Simulation summary

At the r2SCAN+rVV10 level, Ga₂AuCl₈ in C2/m shows an energy separation to the next valence band of the same spin of 0.96 eV.

According to r2SCAN+rVV10, PaPm₃Rb₃S₈ in R3̄m has an energy separation to the next valence band of the same spin of 2.25 eV and an energy separation between the spin-up and spin-down valence-band maxima of 2.28 eV.

At the r2SCAN meta-GGA level, LaPdIrO6 in P-31c shows an energy separation to the next valence band of the same spin of 0.38 eV.

At the r2SCAN+U level, MnFr₂F₄ in I4/mmm shows an energy separation to the next valence band of the same spin of 0.47 eV.

According to r2SCAN+rVV10, CrRbP₂Se₅S₂ in C2 has an energy separation to the next valence band of the same spin of 0.11 eV.

According to r2SCAN+U, ZnMnO₅P in C2/c has an energy separation to the next valence band of the same spin of 0.01 eV.

According to r2SCAN meta-GGA, V₂Cu₃Bi₄O₁₄ in P1̄ has an energy separation to the next valence band of the same spin of 0.20 eV.

According to r2SCAN+rVV10, PuLiCl₆ in P3̄1m has an energy separation to the next valence band of the same spin of 0.00 eV.